crystal	case	method	remark	mean Born effective charge of Y [e]	mean Born effective charge of Hf [e]	mean Born effective charge of Zr [e]	mean Born effective charge of O [e]	mean Born effective charge of Cl [e]
tetragonal (P42/nmc) Hf0.5Zr0.5O2 with Y on 6.25% of the cation sites and Cl on 3.12% of the anion sites	stress-free, one quasi-random Hf15Zr15Y2O62Cl2 cell	r²SCAN+rVV10	the tetragonal cell is distorted, and is tetragonal only on average	3.96	5.24	5.35	-2.65	-1.19